Computed values

Calculations on the Y_Al-C_Al associate in α-aluminum oxide (charge +2, spin 1/2, about C1 symmetry, nucleus: Al with 6 O at 1.82 to 2.00 Å, 1.82 Å from the atom with the most spin) with PBEsol on HSE06 geometries yield an aluminum-27 nuclear quadrupole coupling eQV_zz/h of -5.02 MHz and a site spin magnetisation (Voronoi-cell integration) of -0.002 electrons.